Computed values

Crystal  Symmetry  Case  Functional  Remark  Result
AlZn  #129  neutral vacancy on the Al sublattice, supercell of 32 atoms  HLE17  doubtful  density of electronic states g(E) within roughly 0.4 eV on either side of the Fermi level 0.370 states/eV per atom
ZnCd2Te3  #5  -  GAM  -  effective mass of electrons 0.07 m_0
HgAg2I4  #111  Al-on-Hg substitution, 1 of 4 replaced  r2SCAN+SOC  doubtful: it includes the strain energy of another functional's geometry  substitutional energy -0.15 eV
Pt9Mn2Hf  #123  neutral vacancy on the Pt sublattice (site 4 of 4), supercell of 24 atoms  HSE06  -  density of electronic states g(E) within roughly 0.4 eV on either side of the Fermi level 0.458 states/eV per atom; spin polarisation of the electronic states near the Fermi level 7.46 %; net spin magnetisation per cell 20.88 μ_B; maximum local spin moment 4.402 μ_B
FeZnPO5  #2  Sb-on-P substitution, 1 of 4 replaced  HISS  -  computed energy gap between occupied and unoccupied states 4.508 eV; net spin magnetisation per cell 0.000 μ_B; maximum local spin moment 4.190 μ_B
BiSb3  #166  -  r2SCAN  -  V/N 33.1 A^3/atom
ScSrSb  #129  -  HSE06  doubtful: it includes the strain energy of another functional's geometry  E_f -0.89 eV/atom
In3BN4  #215  neutral vacancy on the B sublattice, 64-atom cell, chemical potentials of the pure elements  PBEsol  -  ΔEf 6.25 eV
BaFe2Se4  I4/m  (100) surface, 7.7 Å film  r2SCAN  -  mean NN distance 2.468 Å; height difference between the highest and lowest nuclei in the film 7.456 Å; shortest nearest-neighbor distance 2.308 Å
Ba2Sr2Zn  I4/mmm  -  r2SCAN  -  density of electronic states g(E) within roughly 0.4 eV on either side of the Fermi level 1.097 states/eV per atom
chalcopyrite SnZnP2  #122  Hf-on-Zn substitution, 1 of 8 replaced  GAM  -  substitutional energy 1.51 eV
Mo4SSe5Te2  #156  neutral vacancy on the Mo sublattice (site 3 of 4), supercell of 36 atoms  SCAN+rVV10  doubtful: the moment doesn't fit the electron count, so bands are partly filled on this k-mesh  computed energy gap between occupied and unoccupied states 0.000 eV
(010) Zn5RhY6 surface  #65  slab thickness = 22.2 Å  r2SCAN  -  density of electronic states g(E) within roughly 0.2 eV on either side of the Fermi level 0.698 states/eV per atom
(10-11) Au2Ca4Ge surface  #166  slab thickness = 4.3 Å  r2SCAN  -  surface energy per unit area 0.74 J m-2
(0001) GaZn8Au6 surface  #148  slab thickness = 10.7 Å  r2SCAN+SOC  -  density of electronic states g(E) within roughly 0.2 eV on either side of the Fermi level 0.352 states/eV per atom
IrUSi3  #107  -  MS0  -  density of electronic states g(E) within roughly 0.2 eV on either side of the Fermi level 0.743 states/eV per atom; spin polarisation of the electronic states near the Fermi level 56.33 %; maximum local spin moment 2.221 μ_B
ZnCuPdLa  #160  In-on-Zn substitution, 1 of 8 replaced  PBEsol  -  substitutional energy 0.03 eV
SnGa3Ag12  #123  -  r2SCAN  -  cell parameter a 4.138 Å; length of lattice vector c 16.29 Å
(110) InMgLi2 surface  #225  slab thickness = 11.7 Å  HSE06  -  E_vac − EF 3.80 eV
Al8Cu2MoW  #149  neutral Mo antisite on the Cu site (next to 9 Al and 3 W), 36-atom cell, chemical potentials of the pure elements  PET-OMAD-S (machine-learned potential)  -  ΔEf -0.93 eV
(001) Co4MgGe6 surface  #121  slab thickness = 12.9 Å  PBEsol  -  density of electronic states g(E) within roughly 0.2 eV on either side of the Fermi level 0.415 states/eV per atom
ZrGe5N8  #82  neutral vacancy on the Ge sublattice (site 2 of 2), supercell of 28 atoms  r2SCAN+D3(BJ)  doubtful: the cell, or its vacuum, may be too small for this result  computed max. energy gap near EF 1.150 eV; computed energy gap between occupied and unoccupied states 1.002 eV
HgPd5As  #123  -  TM  -  density of electronic states g(E) within roughly 0.4 eV on either side of the Fermi level 0.452 states/eV per atom
(110) PtCo2Fe surface  #99  slab thickness = 7.4 Å  HSEsol  -  magnetic moment per atom 1.89 μB per atom